Calculated properties

fluorine-terminated silicon (100) in the 2×1 reconstruction (one F at each end of every dimer), one impact of a neutral 75 eV Ar atom, incident along the normal, aimed at a point 0.1 Å from the middle of the widest gap between the top atoms, on a line that passes 1.89 Å from Si 1.2 Å below the top and 0.15 Å from Si 2.5 Å below the top, slab at 0 K, at the moment of the greatest force on the projectile by r²SCAN+rVV10 on r²SCAN geometries (remark: not checked against measurements; one trajectory, not a mean) => system potential energy measured from that of the unperturbed target and the free projectile 34.93 eV
initially bare TiN(100), after adding 8.4 Cl per nm², one impact of a neutral 25 eV Ar atom, incident along the normal, on a line that passes 1.36 Å from Cl 2.2 Å above the top and 1.01 Å from N 0.3 Å below the top, slab at 0 K, at the moment of the greatest force on the projectile by PBEsol on r²SCAN geometries (remark: not checked against measurements; one trajectory, not a mean) => system potential energy measured from that of the unperturbed target and the free projectile 11.60 eV
chlorinated monoclinic HfO2(-111), with 2.3 terminal Cl and 6.9 bridging Cl per nm², one impact of a neutral 50 eV Ar atom, incident along the normal, aimed at a point 0.1 Å from the highest Hf atom, on a line that passes 0.10 Å from Hf at the top and 1.27 Å from O 1.5 Å below the top, slab at 0 K, at the moment of the greatest force on the projectile by r²SCAN+rVV10 on r²SCAN geometries (remark: not checked against measurements; one trajectory, not a mean) => system potential energy measured from that of the unperturbed target and the free projectile 39.11 eV
free sheet of graphene, one impact of a neutral 15 eV Ar atom, incident along the normal, aimed at a point 0.1 Å from the highest C atom, on a line that passes 0.10 Å from C at the top and 1.36 Å from C at the top, slab at 0 K, at the moment of the greatest force on the projectile by PBEsol on r²SCAN geometries (remark: not checked against measurements; one trajectory, not a mean) => system potential energy measured from that of the unperturbed target and the free projectile 7.78 eV
freestanding monolayer h-BN, one impact of a neutral 5 eV O atom, incident along the normal, aimed at a point 0.1 Å from the highest B atom, on a line that passes 0.10 Å from B at the top and 1.38 Å from N at the top, slab at 0 K, at the moment of the greatest force on the projectile by RPBE on r²SCAN geometries (remark: not checked against measurements; one trajectory, not a mean) => system potential energy measured from that of the unperturbed target and the free projectile 3.43 eV
β-Si3N4(0001) (clean, reconstructed surface), one impact of a neutral 25 eV Ar atom, incident along the normal, aimed at a point 0.1 Å from the middle of the widest gap between the top atoms, on a line that passes 0.24 Å from N 1.7 Å below the top and 1.54 Å from Si 1.9 Å below the top, slab at 0 K, at the moment of the greatest force on the projectile by RPBE on r²SCAN geometries (remark: not checked against measurements; one trajectory, not a mean) => system potential energy measured from that of the unperturbed target and the free projectile 10.57 eV
pristine amorphous InGaZnO4 surface, one impact of a neutral 25 eV Ar atom, incident along the normal, aimed at a point 0.1 Å from the middle of the widest gap between the top atoms, on a line that passes 1.13 Å from O 1.8 Å below the top and 1.83 Å from Zn 2.4 Å below the top, slab at 0 K, at the moment of the greatest force on the projectile by r²SCAN+rVV10 on r²SCAN geometries (remark: not checked against measurements; one trajectory, not a mean; a learned potential made the glass) => system potential energy measured from that of the unperturbed target and the free projectile 13.41 eV
chlorine-terminated germanium (100) in the 2×1 reconstruction (one Cl at each end of every dimer), one impact of a neutral 25 eV Ar atom, incident along the normal, aimed at a point 0.1 Å from the highest Ge atom, on a line that passes 0.70 Å from Cl 2.0 Å above the top and 0.10 Å from Ge at the top, slab at 0 K, at the moment of the greatest force on the projectile by PBEsol on r²SCAN geometries (remark: not checked against measurements; one trajectory, not a mean) => system potential energy measured from that of the unperturbed target and the free projectile 10.84 eV